Compound & Space group & System & Theory & Remark & Energy of substitution [eV] \\
\hline
AgAl intermetallic & P3m1 & Ag-site Au (site 1 of 4), substitution level 1/16 & DFT-PBEsol & doubtful & -0.18 \\
Mg2Ag intermetallic & I4/mmm & Mg-site Sn, substitution level 1/18 & DFT-PBE & doubtful: it includes the strain energy of another functional's geometry & 0.34 \\
Cd2SeTe & P-4m2 & Te-site P, doped at 1 in 8, biaxially strained by -2.4% in the (001) plane & DFT-PBEsol & doubtful & 1.30 \\
sulvanite-type copper niobium sulfide & - & Nb-site Ta, substitution level 1/4 & MACE-MPA-0 (machine-learned potential) & - & -0.15 \\
KNaTiF6 & F-43m & Cs substituting for K, 1 in 4 & DFT (LDA) & doubtful: it includes the strain energy of another functional's geometry & -0.04 \\
tantalum disilicide & P3212 & Si-site Ge, substitution level 1/18 & PET-MAD-S 1.6 (machine-learned potential) & - & 0.48 \\
titanium disulfide & I41/amd & Ti-site Nb, substitution level 1/8 & PET-OMat-S (machine-learned potential) & - & 0.93 \\
CsFe2As2 (cesium iron arsenide) & I4/mmm & As-site Si, substitution level 1/10 & DFT-PBEsol & - & 0.92 \\
Pb2SnBr2I4 & P3m1 & Br-site Cl (next to 3 Pb), substitution level 1/8 & PBE+D3(BJ) & - & -0.16 \\
Al8Se5S3 & Pm & Al-site Sn (site 7 of 8), substitution level 1/16 & RPBE+D3 & doubtful: it includes the strain energy of another functional's geometry & 1.55 \\
Ga3AlP4 (gallium aluminum phosphide) & Amm2 & Ga-site Sn (site 2 of 2), substitution level 1/12 & DFT-PBE & - & 1.76 \\
CeOs4P12 (cerium osmium phosphide) & Im-3 & P-site Si, substitution level 1/24 & MACE-MPA-0 (machine-learned potential) & - & 0.64 \\